DFT results

We ran DFT (r2SCAN) on V_O with 2 added F near the a-HfO2/a-InGaZnO4 interface (2.0 Å into the amorphous InGaZnO4 from interface 2) (remark: one site in one model; not checked against measurements) and found that its E_bind(2 F) referenced to free atoms, positive for binding, q = 0 for both initial and final states is 9.44 eV.

We ran DFT (r2SCAN) on the V_O + 2F defect close to the β-Ga2O3(-201)/amorphous Al2O3 interface (0.7 Å into the amorphous Al2O3 from interface 2) (remark: one site in one model; includes a wider rearrangement of the stack; not checked against measurements) and found that its E_bind(2 F) referenced to free atoms, positive for binding, q = +1 for both initial and final states is 9.14 eV, its E_bind(2 F) referenced to free atoms, positive for binding, q = 0 for both initial and final states is 11.76 eV and its binding energy (positive if bound) relative to 2 free F atoms (Fermi level at the CBM of β-Ga2O3) is 11.76 eV.

When the V_N + 2F defect close to the Al2O3/Al0.25Ga0.75N(0001) interface (1.5 Å into the Al0.25Ga0.75N from interface 1, the Ga face, (0001), of Al0.25Ga0.75N against Al2O3) is calculated with hybrid DFT (HSE06) (remark: one site in one model; the defect moves or rebonds away from this site; includes a wider rearrangement of the stack; not checked against measurements), the E_bind(2 F) referenced to free atoms, positive for binding, q = +1 for both initial and final states is 8.33 eV and the binding energy vs. 2 free F atoms (bound if > 0), Fermi energy at the centre of the Al0.25Ga0.75N gap is 8.33 eV.

When V_O with 2 added F near the a-HfO2/a-SiO2 interface (0.8 Å into the amorphous SiO2 from interface 1) is calculated with DFT (r2SCAN) (remark: one site in one model; not checked against measurements), the E_bind(2 F) referenced to free atoms, positive for binding, q = 0 for both initial and final states is 9.49 eV, the binding energy of 2 F relative to free atoms (positive = bound), with the Fermi level at midgap of amorphous HfO2 is 9.49 eV and the binding energy against dissociation into 2 free F atoms (positive = bound), at E_F = E_C of amorphous HfO2 is 9.49 eV.

When a near-interface O vacancy complexed with 2 F atoms at Al2O3/Si(001) (0.2 Å into the amorphous Al2O3 from interface 1, the upper (001) face of Si against Al2O3) is calculated with DFT (r2SCAN) (remark: one site in one model; not checked against measurements), the E_bind(2 F) referenced to free atoms, positive for binding, q = 0 for both initial and final states is 9.90 eV, the energy to remove 2 F atoms to the free-atom limit, Fermi level at the top of the Si valence band is 9.90 eV, the E_bind (positive = bound) referenced to 2 F atoms in vacuum, E_F = (E_VBM + E_CBM)/2 of Si is 9.90 eV and the E_b(2 F), free-atom reference, positive if bound, E_F at E_C(Si) is 9.90 eV.